Computed values

trigonal zinc telluride (P3̄m1, #164), neutral antisite Te on the Zn sublattice (Te_Zn), supercell of 36 atoms, under zinc-rich conditions by r2SCAN+D4 → defect formation enthalpy ΔHf 3.52 eV
hexagonal BaPd₃Ga₂ (P6/mmm, #191), neutral vacancy on the Ba sublattice (V_Ba), 36-atom cell, chemical potentials of the pure elements by HSE (remark: doubtful: it includes the strain energy of another functional's geometry) → defect formation enthalpy ΔHf 1.94 eV
monoclinic Ga₃Al₄BN₈ (Cm, #8), neutral antisite Ga on the Al sublattice (Ga_Al) (site 2 of 3), 32-atom cell, chemical potentials of the pure elements by r²SCAN → defect formation enthalpy ΔHf 2.05 eV
tetragonal Ti₂TaFe (P4/mmm, #123), neutral interstitial C (Cᵢ), 32-atom cell, chemical potentials of the pure elements by r²SCAN → defect formation enthalpy ΔHf -1.83 eV
tetragonal Ti₃Mo₂Al (P4/mmm, #123), neutral antisite Al on the Mo sublattice (Al_Mo), 24-atom cell, chemical potentials of the pure elements by r2SCAN+rVV10 → defect formation enthalpy ΔHf -1.13 eV
tetragonal K₄H₃F (I4/mmm, #139), neutral vacancy on the H sublattice (V_H) (site 2 of 2), 32-atom cell, chemical potentials of the pure elements by SevenNet-l3i5+D3(BJ) (machine-learned potential) → defect formation enthalpy ΔHf 0.38 eV
orthorhombic CdHg₂SeTe₂ (Imm2, #44), neutral Te interstitial (Teᵢ), 30-atom cell, chemical potentials of the pure elements by GGA-PBEsol → defect formation enthalpy ΔHf 1.15 eV
Y3Zr3TaN8 (R-3m), neutral Y-on-Zr antisite, 30-atom cell, from the pure elements by optB88-vdW (remark: doubtful: it includes the strain energy of another functional's geometry) → defect formation enthalpy ΔHf 0.49 eV
hexagonal Sr₃Ca₃As₄P₂ (P6̄2m, #189), neutral antisite Ca on the Sr sublattice (Ca_Sr), 36-atom cell, chemical potentials of the pure elements by BLYP (remark: doubtful: it includes the strain energy of another functional's geometry) → defect formation enthalpy ΔHf -0.16 eV
monoclinic Mg₂CdO₃ (Cc, #9), neutral vacancy on the O sublattice (V_O) (site 1 of 3), 36-atom cell, chemical potentials of the pure elements by GGA-PBEsol → defect formation enthalpy ΔHf 3.64 eV
Ta2PtAl3 (R-3m), neutral N interstitial, 24-atom cell, from the pure elements by r²SCAN → defect formation enthalpy ΔHf 0.49 eV
rhombohedral Ta₂W₃ (R3̄m, #166), neutral vacancy on the W sublattice (V_W) (next to 6 Ta and 2 W), supercell of 35 atoms, under tantalum-rich conditions by r2SCAN+SOC → defect formation enthalpy ΔHf 3.30 eV